r2SCAN meta-GGA gives vacancy-mediated migration of gold in hexagonal niobium nitride (NbN) in P-6m2 (on the Nb sublattice, in a pair with one Nb vacancy) a QTAIM (Bader) net atomic charge of Au at the saddle point of -0.08 e, a μ(Au) at the transition state of 0.02 μ_B, a V_rel (saddle point) of -0.5 Å^3, a shortest Au-N interatomic distance at the saddle point of 2.20 angstrom and a shortest Au-Nb interatomic distance at the saddle point of 2.53 angstrom.
r2SCAN meta-GGA predicts that a gold dopant on a nickel site in cubic trinickel silicide (Ni₃Si) in Pm-3m has an Au Bader charge of -0.80 e, a local magnetic moment on Au of 0 μ_B, a defect relaxation volume of 8.4 Å^3, a minimum Au-Ni distance of 2.53 angstrom and a minimum Au-Si distance of 2.58 angstrom.
r2SCAN meta-GGA gives an additional gold atom in the amorphous Si₂N₂O matrix (total charge 0, sample mean over the set of cells) (remark: a learned potential made the glass; charge or spin leaves the guest in some cells) a Bader net charge qB of Au at the top of the migration barrier of 0.22 e, a total magnetic moment at the transition state of migration of 1 μ_B, a d_min(Au–X), X = any atom, migration saddle point of 2.30 angstrom and a distortion energy of the amorphous matrix at the saddle point for migration of 2.37 eV.
r2SCAN meta-GGA gives an additional gold atom in the amorphous La₂O₃ matrix (net charge +1, mean of per-cell minimum-energy sites) (remark: a learned potential made the glass) a q_Bader(Au) of 0.23 e and a net magnetic moment (spin) of 0.0 μ_B.
r2SCAN meta-GGA predicts that an additional gold atom in the amorphous TiB₂ matrix (initial guess: largest voids, structure relaxed, mean across sites) (remark: a learned potential made the glass) has a Bader charge of Au at the saddle point of the lowest-barrier hop of -0.83 e, a V_Bader(Au) at the lowest-barrier saddle point of 19.2 Å^3, a μ(Au) at the saddle point, lowest-barrier hop of 0 μ_B and a first-neighbor distance of Au at the saddle of the hop with the lowest activation energy of 2.12 angstrom.